First-principles data

Calculations on Zr2TiBi [P4/mmm] with r²SCAN yield a shortest Zr–Ti bond length of 3.08 angstrom and a shortest Zr–Bi bond length of 3.10 angstrom.

Calculations on H8 Ir1 O8 Sr2 [P2_1/c, No. 14] with r²SCAN yield a magnetisation μ0M of 0.065 T.

With r²SCAN, we obtain for SrC2-I an energy offset between the first and second valence bands of 1.01 eV.

Calculations on Mg2 Pd1 Rh1 [P4/mmm, No. 123] with r²SCAN yield a Rh 4d orbital occupancy per atom of 8.9, an EF-referenced center of mass of the occupied Rh 4d partial DOS of -1.70 eV, a Pd 4d orbital occupancy per atom of 9.6 and an EF-referenced center of mass of the occupied Pd 4d partial DOS of -3.01 eV.

Calculations on Ir1 Mn1 Ni2 [P4/mmm, No. 123] with r²SCAN yield a Mn 3d partial density of states at the Fermi level per eV per Mn atom of 0.61, a Ni 3d partial density of states at the Fermi level per eV per Ni atom of 0.77 and an Ir 5d partial density of states at the Fermi level per eV per Ir atom of 1.12.

Calculations on Ce2 Ge6 Zn3 [Cmcm, No. 63] with r²SCAN yield a Ce 5d partial density of states at the Fermi level per eV per Ce atom of 0.35, a Ce 4f partial density of states at the Fermi level per eV per Ce atom of 0.61, a Zn 3d partial density of states at the Fermi level per eV per Zn atom of 0.009, a Ge 4s partial density of states at the Fermi level per eV per Ge atom of 0.023 and a Ge 4p partial density of states at the Fermi level per eV per Ge atom of 0.18.

Calculations on Ag1 Au4 Zn5 [P4/mmm, No. 123] with r²SCAN yield a ΔEf of -0.18 eV atom⁻¹.

Calculations on Fe1 O9 Sb2 Sr3 [C2/m, No. 12] with r2SCAN+U yield a shortest Sb–O bond length of 1.93 angstrom, a shortest Fe–O bond length of 2.00 angstrom and a shortest Sr–O bond length of 2.69 angstrom.

Calculations on Cu11 P3 [Amm2, No. 38] with r²SCAN yield a plasma frequency ωp of 3.78 eV, a root mean square (RMS) electron velocity on the Fermi surface of 6.43 ×10⁵ m/s, an electrical resistivity times electron MFP of 23.3 ×10⁻¹⁶ Ω m², a minimum plasma frequency of 2.32 eV, a largest principal value of ωp of 4.99 eV and a ρλ along the most favorable axis of 14.8 ×10⁻¹⁶ Ω m².

With r²SCAN, we obtain for Al1 Au3 V12 [Pmmm, No. 47] a bulk modulus B0 of 148 GPa.

Calculations on half-Heusler ScPdBi with r2SCAN shifted to the HSE06 gap yield a zero-frequency electronic refractive index of 4.67, an ε∞ of 21.9, a n(589 nm) of 4.46, an energy at which direct absorption first reaches 1 per micrometre of 0.59 eV, a calculated absorption onset relative to the band gap of 0.24 eV and an energy at which direct absorption first reaches 10 per micrometre of 1.01 eV.

Calculations on C10H8N2O5 [Ima2, No. 46] with r2SCAN+rVV10 shifted to the HSE06 gap yield a calculated absorption onset relative to the band gap of 0.61 eV, an energy at which direct absorption first reaches 10 per micrometre of 4.35 eV, an α_dir(589 nm) of 0.090 per μm and an ideal solar cell efficiency η (thickness L = 0.5 μm, direct absorption) of 9.1 %.

With r2SCAN+U, we obtain for La2NiGaO6 [C2/m] a first-order pressure coefficient of the electronic gap of -23.6 meV/GPa, a calculated band gap volume deformation potential of 3.87 eV, a calculated direct-gap volume deformation potential aV of 0.83 eV, a logarithmic volume derivative of the magnetic moment of 1.41 and a bulk modulus of elasticity of 164 GPa.

With r²SCAN, we obtain for V4Ru5Ir [C2/m] a plasma frequency ωp of 3.26 eV, a root mean square (RMS) electron velocity on the Fermi surface of 2.91 ×10⁵ m/s, an electrical resistivity times electron MFP of 15.4 ×10⁻¹⁶ Ω m², a minimum plasma frequency of 2.32 eV, a largest principal value of ωp of 3.73 eV and a ρλ along the most favorable axis of 12.2 ×10⁻¹⁶ Ω m².

Calculations on TcCl4 [Pbca] with HSE06 yield a calculated band gap of 2.70 eV.

With r2SCAN+rVV10, we obtain for Br3 Cd1 Tl1 [Pnma, No. 62] an electron effective mass along b of 0.52 mₑ, an electron effective mass along the c axis of 0.70 mₑ and an electron effective mass me* along the a direction of 0.95 mₑ.